According to full matrix elements in PBEsol, on HSE06's bands, hexagonal boron nitride (space group #194) (carriers: holes) has a hole mobility μh (full matrix elements) of 100 cm²/(V s).
According to full matrix elements in PBEsol, on HSE06's bands, chalcopyrite CuBSe2 has a hole mobility μh (full matrix elements) of 760 cm²/(V s).
According to full matrix elements in PBEsol, on HSE06's bands, cubic hafnium oxysulfide (space group #198) (carriers: holes) has a hole mobility μh (full matrix elements) of 42 cm²/(V s).
According to full matrix elements in PBEsol, on HSE06's bands, GaVO4 (space group Cmcm) (carriers: holes) has a hole mobility μh (full matrix elements) of 15 cm²/(V s).
At the full matrix elements in PBEsol, on HSE06's bands level, tetragonal Be5 S1 Te4 (space group #82) (carriers: holes) shows a hole mobility μh (full matrix elements) of 320 cm²/(V s).
According to full matrix elements in PBEsol, on HSE06's bands, orthorhombic Al2 O5 Si1 (space group #63) (carriers: holes) has a hole mobility μh (full matrix elements) of 14 cm²/(V s).
According to full matrix elements in PBEsol, on HSE06's bands, trigonal Ge1 In1 S1 (space group #164) (carriers: holes) has a hole mobility μh (full matrix elements) of 260 cm²/(V s).
According to full matrix elements in PBEsol, on HSE06's bands, zinc blende beryllium telluride (carriers: holes) has a hole mobility μh (full matrix elements) of 500 cm²/(V s).
According to full matrix elements in PBEsol, on HSE06's bands, La3BiS6 (space group R-3) has a hole mobility μh (full matrix elements) of 7 cm²/(V s).
According to full matrix elements in PBEsol, on HSE06's bands, orthorhombic C2 Ge1 Si1 (space group #26) (carriers: holes) has a hole mobility μh (full matrix elements) of 300 cm²/(V s).
According to full matrix elements in PBEsol, on HSE06's bands, wurtzite magnesium telluride (carriers: holes) has a hole mobility μh (full matrix elements) of 28 cm²/(V s).